Computed values

| formula | space group | case | experiment | functional | remark | effective mass of electrons [m0] |
|---|---|---|---|---|---|---|
| AsBrPbSr | Pmm2 | under 1.5 GPa | - | GLLB-SC | doubtful | 0.91 |
| alpha-calcium fluoride | - | under biaxial strain of +1% in the (001) plane | - | DFT-PBE | - | 0.55 |
| GaIn3SSe3 | - | freestanding sheet | - | DFT-PBE | - | 0.19 |
| Ag5NS4Cl2 | Amm2 | - | - | DFT-PBEsol | - | 0.26 |
| IGZO (InGaZnO4) | R3m | ε_[11-20] = +1%, uniaxial | unstrained InGaZnO4 (amorphous): electron mass 0.34 m_e | DFT-PBEsol | - | 0.18 |
| As2B4GaN3 | Cm | - | - | r2SCAN+D3(BJ) | - | 0.53 |
| BaCa2Sn3O9 | P4/mmm | - | - | optB88-vdW | - | 0.15 |
| AlN3Sc2 | Immm | under biaxial strain of +0.5% in the (001) plane | - | DFT-PBEsol | doubtful | 0.30 |
| AgVO3 | Fd-3m | on the lattice of AgTaO3 | - | r2SCAN+D3(BJ) | - | 0.52 |
| TlSe-type InKS2 | I4/mcm | - | - | DFT-PBEsol | - | 0.28 |
| O4SiSn | C2 | +1.6% axial strain along [010] at fixed cross-section | - | DFT-PBEsol | - | 0.64 |
| Br4CuNa3 | P-43m | - | - | PW91 | - | 0.35 |
| HfO6Sr2Ti | Amm2 | under biaxial strain of +1.5% in the (001) plane | - | vdW-DF-cx | - | 1.94 |
| tungsten sulfoselenide (WSeS) | - | freestanding sheet, uniaxial strain of +2.25% parallel to the shortest primitive vector, no Poisson relaxation | - | GFN1-xTB (tight binding) | - | 0.41 |
| Ca2IP | R-3m | - | - | WC | - | 0.47 |
| Sr3HfTi2O9 | P4/mmm | +0.5% biaxial strain in the (100) plane | - | DFT-r2SCAN | - | 0.68 |
| pyrite-type SnO2 | Pa-3 | +2% biaxial strain in the (111) plane | unstrained SnO2 (P42/mnm): electron mass 0.3 m_e (density-of-states) | DFT-PBE | - | 0.09 |
| CdI2-type hafnium diselenide | - | under biaxial strain of +0.5% in the (0001) plane | - | PBE+D3(BJ) | doubtful: the gap is so narrow that the bands may be inverted | 0.42 |
| RbOH | Cmcm | - | - | optB86b-vdW | - | 0.44 |
| Al3LuO6 | R3 | ε_[1-100] = -1.6%, uniaxial | - | DFT-PBE | - | 0.38 |
| Ge3N4O2Si | P1 | +1.6% axial strain along [010] at fixed cross-section | - | PBE+D3(BJ) | - | 0.38 |
| CdHgSSe | P3m1 | - | - | r2SCAN+D3(BJ) | - | 0.05 |
| KNbO6SrZr | F-43m | - | - | DFT (LDA) | - | 0.46 |
| Hf3O8Zr | P-1 | P-1-ordered, unlike-pair fraction 46% | - | DFT-PBEsol | - | 1.36 |